{"compound": "MoHgInF6", "space_group": "P312", "system": "on the lattice of MoZnInF6", "method": "HISS", "net spin moment [μ_B/atom]": 0.33}
{"compound": "ordered VMoS0.5Se3.5", "space_group": "P3m1", "method": "r2SCAN+SOC", "net spin moment [μ_B/atom]": 0.16}
{"compound": "NiCuO2", "space_group": "C2/m", "method": "GGA-PBEsol", "remark": "doubtful: it relaxed to a cell whose proportions differ from the given one's by over 8%", "net spin moment [μ_B/atom]": 0.24}
{"compound": "FeMn2CrSc2", "space_group": "C2/m", "method": "EV93", "remark": "doubtful", "net spin moment [μ_B/atom]": 0.50}
{"compound": "MnAgO2", "space_group": "C2/m", "method": "GGA-PBEsol", "remark": "not the ground state", "net spin moment [μ_B/atom]": 0.99}
{"compound": "FeVF6", "space_group": "R-3", "system": "ε_biax = +2% in the (0001) plane, all other strains zero", "method": "r²SCAN", "net spin moment [μ_B/atom]": 0.38}
{"compound": "Au5Ti", "space_group": "Cmmm", "system": "at 20 GPa", "method": "GGA-PBEsol", "net spin moment [μ_B/atom]": 0.10}
{"compound": "Pd5FeCo2", "space_group": "I4/mmm", "method": "GGA-PBEsol", "net spin moment [μ_B/atom]": 1.10}
{"compound": "chi-Co3W", "system": "biaxial ε∥ = +1.5%, (10-10) plane", "method": "r²SCAN", "net spin moment [μ_B/atom]": 0.47}
{"compound": "Rb2LiMoF6", "space_group": "Fm-3m", "system": "on the lattice of K2LiMoF6", "method": "r2SCAN+D3(BJ)", "net spin moment [μ_B/atom]": 0.30}
{"compound": "Cr4MnCaSe8", "space_group": "F-43m", "system": "uniaxial [111] strain of +1%", "method": "DFT-LDA", "net spin moment [μ_B/atom]": 1.21}
{"compound": "CuSiO3", "space_group": "Pmma", "system": "biaxial ε∥ = -1%, (001) plane", "method": "r2SCAN+rVV10", "remark": "not the ground state", "net spin moment [μ_B/atom]": 0.20}
{"compound": "Pt4VMnMo2", "space_group": "Cmmm", "method": "r²SCAN", "remark": "doubtful", "net spin moment [μ_B/atom]": 0.31}
{"compound": "RhFr2F5", "space_group": "P4/mmm", "system": "biaxial ε∥ = -2%, (001) plane", "method": "r2SCAN-L", "net spin moment [μ_B/atom]": 0.00}
{"compound": "SnRu2MnSc2", "space_group": "C2/m", "method": "r²SCAN", "net spin moment [μ_B/atom]": 0.50}
{"compound": "GdAsO4", "space_group": "I41/amd", "system": "+3.38% shear strain between [110] and [001]", "method": "r²SCAN", "net spin moment [μ_B/atom]": 1.17}
{"compound": "CoAgP", "space_group": "P4/nmm", "method": "DFT-LDA", "net spin moment [μ_B/atom]": 0.00}
{"compound": "η-Mn3N2", "space_group": "I4/mmm", "method": "optB86b-vdW", "net spin moment [μ_B/atom]": 0.00}
{"compound": "SnCoAg2", "space_group": "P63/mmc", "system": "at the lattice parameters of Mg2CoSn", "method": "DFT-LDA", "net spin moment [μ_B/atom]": 0.26}
{"compound": "CuPt3Co2", "space_group": "P4/mmm", "method": "PBEsol+SOC", "net spin moment [μ_B/atom]": 0.79}
{"compound": "Fe3Al", "space_group": "Fm-3m", "system": "+2% biaxial strain in the (001) plane, other dimensions held", "method": "HSE12s", "remark": "doubtful: the cells may be in different spin or electronic states, so their differences needn't come from the stated change", "net spin moment [μ_B/atom]": 2.27, "experimental value": "unstrained Fe3Al (Fm-3m): saturation moment per atom 1.3 μB"}
{"compound": "Fe4MgCaO6", "space_group": "C2/m", "method": "PBEsol+SOC", "net spin moment [μ_B/atom]": 1.33}
{"compound": "Cs2V2Br5Cl", "space_group": "Amm2", "method": "PBEsol+SOC", "remark": "not the ground state", "net spin moment [μ_B/atom]": 0.60}
{"compound": "monoclinic wolframite-type WCuO4", "method": "DFT-LDA", "remark": "not the ground state", "net spin moment [μ_B/atom]": 0.13}